{"compound": "SbSI", "space_group": "P212121", "method": "r2SCAN", "net magnetic moment [μB per atom]": 0.0}
{"compound": "Lu2Te4Yb", "space_group": "C2/m, #12", "method": "r2SCAN+rVV10", "calculated band gap [eV]": 0.0}
{"compound": "AlMg2SbSe5", "space_group": "P3m1, #156", "method": "a fit to the RPA's screening (on r2SCAN's bands)", "inverse range of the screening [Å⁻¹]": 1.18}
{"compound": "Na2CuV2F14", "space_group": "P21/c", "method": "r2SCAN+U+rVV10", "remark": "the magnetic order is undecided", "largest atomic moment [μB]": 0.75, "magnetisation [T]": 0.04, "lead of parallel spins over the best other order [meV per magnetic atom]": 0.0}
{"compound": "thallium oxyfluoride (TlOF)", "space_group": "Pnma, #62", "method": "r2SCAN", "volume [Å³ per atom]": 13}
{"compound": "CrH2MnO4", "space_group": "P21/c, #14", "method": "r2SCAN+U", "calculated band gap [eV]": 1.0}
{"compound": "Ca2MgP2", "space_group": "P21/c, #14", "method": "r2SCAN", "density [g/cm³]": 2.36, "energy above competing phases [meV/atom]": 45, "cohesive energy [eV/atom]": 3.73}
{"compound": "ordered PtSe0.5S0.5", "space_group": "P-4m2, #115", "method": "r2SCAN+rVV10", "formation energy [eV per atom]": -0.4}
{"compound": "Cd4Mg2Na3P5", "space_group": "R-3m, #166", "method": "r2SCAN", "density [g/cm³]": 3.94, "energy above competing phases [meV/atom]": 81, "cohesive energy [eV/atom]": 2.42}
{"compound": "ClCo2CsF5", "space_group": "Ima2, #46", "method": "r2SCAN", "net magnetic moment [μB per atom]": 0.0}
{"compound": "CoCs2F6V", "space_group": "Pmma, #51", "method": "r2SCAN", "formation energy [eV per atom]": -2.8}
{"compound": "AlBaGaSe4", "space_group": "I-4, #82", "method": "HSE06", "net magnetic moment [μB per atom]": 0.0}
{"compound": "LiZrFe4Co6", "space_group": "P4/mmm", "method": "PBE", "largest atomic moment [μB]": 2.81, "magnetisation [T]": 1.50, "size of the spin polarisation at Fermi level [%]": 52, "lead of parallel spins over the best other order [meV per magnetic atom]": 110}
{"compound": "rhodium oxyhydroxide (RhO(OH))", "space_group": "P212121, #19", "method": "r2SCAN", "volume [Å³ per atom]": 8}
{"compound": "FeZn3", "space_group": "P63/mmc, #194", "method": "r2SCAN", "net magnetic moment [μB per atom]": 0.0}
{"compound": "AlH6K2Li", "space_group": "P63mc, #186", "method": "r2SCAN", "net magnetic moment [μB per atom]": 0.0}
{"compound": "Li2BaNiO4", "space_group": "I-42m", "method": "r2SCAN+U", "remark": "the crystal is unstable", "energy to give off O2 [eV per molecule]": -0.55}
{"compound": "FH2ISi", "space_group": "P21/m, #11", "method": "r2SCAN+D4", "formation energy [eV per atom]": -0.9}
{"compound": "AlLuSe3", "space_group": "Pnma, #62", "method": "r2SCAN+rVV10", "volume [Å³ per atom]": 27}
{"compound": "Sr8YNi", "space_group": "R-3m", "method": "r2SCAN", "calculated band gap [eV]": 0.0}
{"compound": "KN3Si2", "space_group": "Cmc21, #36", "method": "r2SCAN+rVV10", "formation energy [eV per atom]": -1.2}
{"compound": "Fe2Os", "space_group": "P-3m1", "method": "r2SCAN", "formation energy [eV per atom]": 0.1}
{"compound": "Ca2H4Ru", "space_group": "Cmcm, #63", "method": "an optimally tuned hybrid with spin-orbit coupling", "calculated band gap [eV]": 1.3}
{"compound": "Ge2O6Si", "space_group": "P42/mnm, #136", "method": "r2SCAN+rVV10", "density [g/cm³]": 5.69, "energy above competing phases [meV/atom]": 45, "cohesive energy [eV/atom]": 5.58}